## Cu4Mg2PmGe4 (space group I4/mmm, #139)
r²SCAN results
remark: 4f moments left out
magnetic moment per atom: 0.00 μB/atom

## Th2S3-type Ti2O3
r2SCAN+U results
magnetic moment per atom: 0.00 μB/atom

## Sn2CuCaLiTe4 (space group R3m, #160)
HSE06 results
magnetic moment per atom: 0.00 μB/atom

## InHf2B2 (space group P-6m2, #187)
r²SCAN results
magnetic moment per atom: 0.00 μB/atom

## VCaKO4 (space group Pna2_1, #33)
HSE06 results
magnetic moment per atom: 0.00 μB/atom

## Rb3Sc(BO3)2 (space group Fd-3m)
r²SCAN results
magnetic moment per atom: 0.00 μB/atom

## BiSc2Te3 (space group P-3m1)
r2SCAN+D4 results
magnetic moment per atom: 0.00 μB/atom

## LuAgMg4S6 (space group Fddd)
r²SCAN results
magnetic moment per atom: 0.00 μB/atom